First-principles data

NbRb3O4 (I-42m), +4.5% biaxial strain in (100), no Poisson relaxation | vdW-DF-C09 | m_h* (harmonic average over directions): 4.243 m_0 | E_strain: 19.09 meV/atom | direction-averaged in-plane stress σ_ip (positive for tension): 2.583 GPa
gamma-MgH2 (Pbcn), -1.6% uniaxial strain parallel to [010] | DFT (PBEsol) | m_h* (harmonic average over directions): 1.022 m_0 | E_strain: 0.630 meV/atom | uniaxial normal stress (compression negative): -1.165 GPa
Ge2H4O2SSe (Pc), external pressure of 3 GPa | rVV10 | m_h* (harmonic average over directions): 0.989 m_0
spinel Ga2ZnO4 (Fd-3m), +1.5% biaxial strain in (001), no Poisson relaxation | HSE06 hybrid DFT (remark: doubtful) | m_h* (harmonic average over directions): 1.506 m_0